Computed values

## α-Al₂O₃ (#167), Ca–Zr complex (CaAl–ZrAl), charge -1, spin 1/2, about C3 symmetry, nucleus: Ca with 6 O at 2.09 to 2.29 Å, part of the defect, 2.84 Å from the atom with the most spin
HSE06 hybrid DFT results
remark: the isotropic part lacks core polarization
isotropic ⁴³Ca hyperfine coupling a: -2.71 MHz
axial ⁴³Ca hyperfine coupling b (A∥ = a + 2b): -0.69 MHz